{"formula": "clean Ru(0001)", "case": "reaction PhCOOH → C7H5O2* + H* (by O-H scission; PhCOOH = benzoic acid), surface cell area 1.01 nm²", "xc": "rev-vdW-DF2//r²SCAN+rVV10", "remark": "not checked against measurements", "energy change of reaction from isolated reactants to adsorbed products [eV]": -3.54}
{"formula": "reaction Mo(CH2CCH2)Cp(CO)2* → MoCp(CO)2* + CH2CCH2* on Mo(321)", "xc": "optB88-vdW//rev-vdW-DF2", "remark": "this method puts whole depositions too far uphill", "surface reaction energy ΔE, each adsorbate in its own cell [eV]": -0.64}